Computed values

We ran DFT (LDA) on CuPt-type As2GaIn and found that its V/N is 24.8 Å3/atom.

Experiment gives CaCl2 (Pnnm) a band gap of 10.5 eV (single crystal, XPS and quantum yield). When orthorhombic CaCl2 in Pnnm is calculated with GW (G0W0@PBEsol), the calculated electronic band gap is 8.43 eV.

Measurements on AlN (P63mc) find a band gap of 6.2 eV (2H, 300 K). We ran DFT-HSE06 on wurtzite AlN in P63mc and found that its calculated electronic band gap is 5.70 eV.

When S3SeWZr in P3m1 (biaxially strained by +2.4% in the (0001) plane) is calculated with PBE+D3(BJ), the strain energy is 15.14 meV/atom and the average in-plane stress (tensile positive) is 4.939 GPa.